crystal; case; method; remark; result
CH3C(C)CH3(a) → CH3C(C)CH2(a) + H(a) on CoAl(110)-Al/Co; -; RPBE//rev-vdW-DF2; not checked against measurements; ΔE_rxn (species adsorbed separately) 0.15 eV
the reaction Ni(CH3NC(CH3)NCH2)* → Ni* + CH3NC(CH3)NCH2* on Ni/Si-terminated NiSi(111); -; rev-vdW-DF2; this method puts whole depositions too far uphill; ΔE_rxn (species adsorbed separately) 0.20 eV
CH3C(CH3)N(a) → CH3C(CH2)N(a) + H(a) on NiAl(110)-Al/Ni; -; r2SCAN+rVV10//rev-vdW-DF2; not checked against measurements; ΔE_rxn (species adsorbed separately) 0.25 eV
Cu(111) at a terrace loading of 1.1 F/nm²; etch step *CuF + *F → CuF2(g) (the Cu is an adatom, and takes F from the terrace), 0.88 nm² cell; r2SCAN+rVV10; "not checked against measurements; the open-shell product is less sure"; "reaction energy including product desorption 2.84 eV; energy of the desorbed gaseous product relative to its adsorbed state 3.16 eV"
bond scission of adsorbed CH3NH that gives CH3N* and H* on ruthenium (0001); -; r2SCAN+rVV10//rev-vdW-DF2; not checked against measurements; ΔE_rxn (species adsorbed separately) -0.92 eV
CH3CCH(a) → CH2CCH(a) + H(a) on Al3Sc(111)-Al/Sc; -; r2SCAN+rVV10//rev-vdW-DF2; not checked against measurements; ΔE_rxn (species adsorbed separately) 0.25 eV
loss of one F atom from adsorbed SiHF to the surface, forming SiH* and F*, on Si-terminated TiSi2 (C54) (111); -; rev-vdW-DF2; not checked against measurements; ΔE_rxn (species adsorbed separately) 0.28 eV
the reaction SiHF2* → SiF2* + H* on Rh(211); -; optB88-vdW//rev-vdW-DF2; not checked against measurements; ΔE_rxn (species adsorbed separately) -1.06 eV
Si(100)-(2×1):H with one H per dimer atom; reaction Si-H* + BuPO3H2 → Si-O2P(OH)Bu* + H2 (BuPO3H2 = butylphosphonic acid), 1.18 nm² cell; rev-vdW-DF2//r2SCAN+rVV10; not checked against measurements; "energy of the adsorbed products relative to the separated reactants -1.06 eV; reaction energy from the separated reactants to the separated products -0.99 eV; energy cost of desorbing the volatile by-product 0.07 eV"
the reaction CH2CNC* → CH2C* + CN* on Co/Si-terminated CoSi(100); -; optB88-vdW//rev-vdW-DF2; not checked against measurements; ΔE_rxn (species adsorbed separately) 0.41 eV
the reaction SiH2I2* → SiHI2* + H* on Si-terminated tetragonal WSi2(112); -; r2SCAN+rVV10//rev-vdW-DF2; not checked against measurements; ΔE_rxn (species adsorbed separately) -1.46 eV
amorphous Al2O3 with 7.2 OH/nm²; "reaction [C2H5O]* + Mo(NtBu)2(NMe2)2 → NMe2* + [C2H5O]Mo(NtBu)2(NMe2) (Mo(NtBu)2(NMe2)2 = bis(tert-butylimido)bis(dimethylamido)molybdenum) at a full inhibitor layer of ethanol (bound by EtOH + OH* → C2H5O* + H2O; 5.4 per nm²), 1.11 nm² cell"; ωB97M-V//r2SCAN+rVV10; "not checked against measurements; in the adsorbed product the ligand only bridges to the surface; one patch of a glass that a learned potential made; the slab has a lower form"; energy of the adsorbed products relative to the separated reactants 0.38 eV
amorphous Si2N2O functionalized with NH2 at 1.7/nm², OH at 3.4/nm² and NH at 3.4/nm²; reaction O-H* + GeCl4 → O-GeCl3* + HCl, 1.18 nm² cell; r2SCAN+rVV10; "not checked against measurements; its edge-sharing tetrahedra may be unusually reactive; one patch of a glass that a learned potential made; the slab has a lower form"; reaction energy from the separated reactants to the separated products -0.11 eV
CCCHCHCCHO* + O* → CCCHCHCCO* + OH* on Mo(111); -; r2SCAN+rVV10//rev-vdW-DF2; not checked against measurements; ΔE_rxn (species adsorbed separately) -0.01 eV
hydroxylated m-ZrO2(-111) surface (4.5 bridging OH/nm²); "reaction [C2H5O]* + Ru(EtCp)2 → EtCp* + [C2H5O]Ru(EtCp) (Ru(EtCp)2 = bis(ethylcyclopentadienyl)ruthenium) at a full inhibitor layer of ethanol (bound by EtOH + OH* → C2H5O* + H2O; 4.5 per nm²), less one molecule per cell,, 1.33 nm² cell"; ωB97M-V//r2SCAN+rVV10; "not checked against measurements; the separated products may be too high"; reaction energy from the separated reactants to the separated products 3.15 eV
non-crystalline Si3N4 with 4.3 surface NH2 and 4.3 surface NH per square nanometer; reaction N-H* + Mo(C6H6)2 → N-Mo(C6H6)(C6H6·H)*, 1.16 nm² cell; optB88-vdW//r2SCAN+rVV10; "not checked against measurements; a structure isn't fully relaxed; its edge-sharing tetrahedra may be unusually reactive; one patch of a glass that a learned potential made; the slab has a lower form"; energy of the adsorbed products relative to the separated reactants 0.03 eV
formation of cyclo[CH(SiCl)CHCHCHCH]* and Cl* from cyclo[CH(SiCl2)CHCHCHCH]* on the Si termination of IrSi(011) (lattice constants b < a < c); -; r2SCAN+rVV10//rev-vdW-DF2; not checked against measurements; ΔE_rxn (species adsorbed separately) -0.12 eV
amorphous HfO2 with 6.7 OH/nm²; reaction O-H* + HfCp(NMe2)3 → O-Hf(C5H5)(NMe2)2* + HNMe2 (HfCp(NMe2)3 = (cyclopentadienyl)tris(dimethylamido)hafnium), 1.19 nm² cell; ωB97M-V//r2SCAN+rVV10; "not checked against measurements; one patch of a glass that a learned potential made"; "energy of the adsorbed products relative to the separated reactants -2.70 eV; reaction energy from the separated reactants to the separated products -1.83 eV; reaction energy from the separated reactants to the separated products, with the surface annealed -2.02 eV; energy cost of desorbing the volatile by-product 0.87 eV"
CH3CH(CH3)CH3(a) → CH3CH(CH2)CH3(a) + H(a) on RhAl(110)-Al/Rh; -; RPBE//rev-vdW-DF2; not checked against measurements; ΔE_rxn (species adsorbed separately) 0.62 eV
dissociation of adsorbed SiFI3 into adsorbed SiFI2 and an adsorbed I atom on Si-terminated MnP-type RhSi(011) (axes b < a < c); -; r2SCAN+rVV10//rev-vdW-DF2; not checked against measurements; ΔE_rxn (species adsorbed separately) -1.67 eV
amorphous SiO2 with 4.1 OH/nm²; "reaction O-H* + Ru(EtCp)2 → O-Ru(EtCp)* + EtCpH (Ru(EtCp)2 = bis(ethylcyclopentadienyl)ruthenium) at a full inhibitor layer of methanesulfonic acid (bound by MeSO3H + OH* → CH3SO3* + H2O; 3.4 per nm²), 1.45 nm² cell"; optB88-vdW//r2SCAN+rVV10; "not checked against measurements; one patch of a glass that a learned potential made; the slab has a lower form"; reaction energy from the separated reactants to the separated products 1.41 eV
the reaction CH3NCNCH3* → CH3NCNCH2* + H* on Si-terminated CoSi2(111); -; rev-vdW-DF2; not checked against measurements; ΔE_rxn (species adsorbed separately) 0.84 eV
bare Ge(100), with buckled dimers (p(2×2)); reaction Ge2H6 → GeH3* + GeH3*, 1.28 nm² cell; r2SCAN+rVV10; "not checked against measurements; other bonds change too"; energy of the adsorbed products relative to the separated reactants -0.50 eV
amorphous Ta2O5 with 4.7 OH per nm²; "reaction O-H* + HfCl4 → O-HfCl3* + HCl at a full inhibitor layer of butylphosphonic acid (bound by BuPO3H2 + OH* → PC4H10O3* + H2O; 4.7 per nm²), less one molecule per cell,, 1.27 nm² cell"; rev-vdW-DF2//r2SCAN+rVV10; "not checked against measurements; one patch of a glass that a learned potential made; the reference layer relaxed to a lower form; the slab has a lower form"; reaction energy from the separated reactants to the separated products 0.58 eV
bond scission of adsorbed SiCl3CH3 that gives SiCl2CH3* and Cl* on tungsten (110); -; RPBE//rev-vdW-DF2; not checked against measurements; ΔE_rxn (species adsorbed separately) -2.05 eV
CH4(a) → CH3(a) + H(a) on the Al-terminated (100) face of RuAl; -; r2SCAN+rVV10//rev-vdW-DF2; not checked against measurements; ΔE_rxn (species adsorbed separately) 0.25 eV
the reaction MoO(NH)(OH)Cl* → MoO(NH)Cl* + OH* on Mo/N-terminated β-Mo2N(001); -; r2SCAN+rVV10//rev-vdW-DF2; this method puts whole depositions too far uphill; ΔE_rxn (species adsorbed separately) 0.99 eV
cleavage of hydrogen from surface-bound CH3CHCH2, with CH3CHCH and H both staying adsorbed, on θ-CuAl2(001) terminated by aluminum; -; rev-vdW-DF2; not checked against measurements; ΔE_rxn (species adsorbed separately) 0.06 eV
the reaction MoF5* + SiCl3* → MoF4* + SiCl3F* on Si-terminated tetragonal MoSi2(112); -; optB88-vdW//rev-vdW-DF2; this method puts whole depositions too far uphill; ΔE_rxn (species adsorbed separately) 0.28 eV
the reaction CCHCHCCHO* → CCHCHC* + HCO* on Ir(111); -; optB88-vdW//rev-vdW-DF2; not checked against measurements; ΔE_rxn (species adsorbed separately) -0.27 eV
4H-SiC(0001) with all other sites capped by H; "reaction C2H5* → H* + C2H4(g) (β-hydride elimination; the group's β H atom goes to the Si atom that bore the alkyl) at two neighbouring top atoms (Si-C2H5 and Si-H), 0.98 nm² cell"; rev-vdW-DF2//r2SCAN+rVV10; not checked against measurements; "ΔE_rxn (separated products) 1.31 eV; ΔE_rxn (adsorbed products, before desorption) 1.17 eV; energy needed to release the adsorbed product into the gas phase 0.13 eV"
Al(CH3)3Cl(a) → Al(CH3)3(a) + Cl(a) on IrAl(110)-Al/Ir; -; optB88-vdW//rev-vdW-DF2; "this method puts whole depositions too far uphill; a bond is so stretched that an adsorbate may be little more than its pieces"; ΔE_rxn (species adsorbed separately) -0.49 eV